Crystal  System  Theory  Remark  Energy of the heaped or upright form less the flat-lying form [eV]
Pd_6/hydroxylated α-Al2O3(0001) with 15.3 μ-OH per nm²  without surface reaction  HSE06+D3(BJ)//r²SCAN+rVV10  the same calculation in r2SCAN+rVV10 missed its lab check; may include a change of the surface itself; the flat form may be barely stable, or a saddle; the flat form isn't level  -1.49
Al_2 on NH-terminated TiN(111), NH filling every site of the next N layer  without surface reaction  r²SCAN+rVV10  this method missed its lab check; an idealized termination  1.45
Mg_6 cluster on the clean distorted cubic TaN(100) surface  without surface reaction  r²SCAN+rVV10  this method missed its lab check; a larger cell may hold a lower, longer shape; the slab's magnetism may be an artefact; the heaped form may be barely stable, or a saddle; a soft, vacancy-free slab, unlike the real crystal  1.15
adsorbed bismuth cluster of 2 atoms on single-layer WSe2  without surface reaction  rev-vdW-DF2  the same calculation in r2SCAN+rVV10 missed its lab check  0.11
Ag ad-cluster of 2 atoms on a freestanding MoS2 sheet one layer thick, lacking one in 16 of its top S atoms  without surface reaction  HSE06+D3(BJ)//r²SCAN+rVV10  the same calculation in r2SCAN+rVV10 missed its lab check; only one of the forms has an atom in the vacancy; a much lower form may have been missed; the flat form isn't level  1.53
a 6-atom Ir cluster on bare AlN(10-10)  unreacted with the surface  rev-vdW-DF2  the same calculation in r2SCAN+rVV10 missed its lab check; a larger cell may hold a lower, longer shape; the flat form isn't level  0.91
a 5-atom Rh cluster on bare MgO(100)  unreacted with the surface  rev-vdW-DF2  the same calculation in r2SCAN+rVV10 missed its lab check; the flat form isn't level  -1.69
a 3-atom Au cluster on α-cristobalite SiO2(101) with 4.9 F per nm²  unreacted with the surface  r²SCAN+rVV10  this method missed its lab check; the flat form isn't level  -0.13
3-atom cobalt cluster supported on bare β-Si3N4(0001)  without surface reaction  r²SCAN+rVV10  this method missed its lab check; a much lower form may have been missed; the surface is metastable, as it has a lower form  3.29
Cu_6/graphene  without surface reaction  rev-vdW-DF2  the same calculation in r2SCAN+rVV10 missed its lab check; the flat form may be barely stable, or a saddle; the flat form isn't level  -0.16
Cu_3/Si0.5Ge0.5(100)-(2×1) with each surface dimer atom capped by one H  without surface reaction  rev-vdW-DF2  the same calculation in r2SCAN+rVV10 missed its lab check; rests on an intact structure that is metastable against reacting with the surface; the flat form isn't level  0.26
a 6-atom Bi cluster on Ru(0001)  unreacted with the surface  RPBE  the same calculation in r2SCAN+rVV10 missed its lab check; a larger cell may hold a lower, longer shape  4.30
a 5-atom Rh cluster on monolayer h-BN  unreacted with the surface  r²SCAN+rVV10  this method missed its lab check  -1.79
a 6-atom Bi cluster on Ti(0001)  unreacted with the surface  r²SCAN+rVV10  this method missed its lab check; a larger cell may hold a lower, longer shape; the slab's magnetism may be an artefact  5.87
a 6-atom Rh cluster on bare TaC(100)  unreacted with the surface  r²SCAN+rVV10  this method missed its lab check; a larger cell may hold a lower, longer shape  0.29
adsorbed Ru cluster of size n = 2 on Pt(111)  without surface reaction  RPBE  the same calculation in r2SCAN+rVV10 missed its lab check; its magnetic state differs between methods  1.84
a 5-atom W cluster on bare monoclinic HfO2(-111)  unreacted with the surface  rev-vdW-DF2  the same calculation in r2SCAN+rVV10 missed its lab check; rests on an intact structure that is metastable against reacting with the surface  -1.29
Mo4 cluster adsorbed on clean GaN(10-10)  without surface reaction  PBEsol  the same calculation in r2SCAN+rVV10 missed its lab check; rests on an intact structure that is metastable against reacting with the surface  0.54
3-atom Sb cluster on CH3-terminated Si(111), with one CH3 per top-layer Si atom  without surface reaction  rev-vdW-DF2  the same calculation in r2SCAN+rVV10 missed its lab check; may include a change of the surface itself  0.08
adsorbed In cluster of size n = 3 on Ta(110)  without surface reaction  PBEsol  the same calculation in r2SCAN+rVV10 missed its lab check  1.08
Ru5 cluster adsorbed on clean RuO2(110)  without surface reaction  RPBE  the same calculation in r2SCAN+rVV10 missed its lab check; the slab's magnetism may be an artefact  -1.09
6-atom Ni cluster on clean W2N(001) in the tetragonal β-Mo2N structure type  without surface reaction  PBEsol  the same calculation in r2SCAN+rVV10 missed its lab check; rests on an intact structure that is metastable against reacting with the surface; the surface is metastable, as it has a lower form; the flat form isn't level  2.22
adsorbed ruthenium cluster of 3 atoms on single-layer WS2  without surface reaction  PBEsol  the same calculation in r2SCAN+rVV10 missed its lab check  0.78
a 3-atom Ag cluster on bare GaAs(110)  unreacted with the surface  rev-vdW-DF2  the same calculation in r2SCAN+rVV10 missed its lab check; the program warned about an electronic state  1.06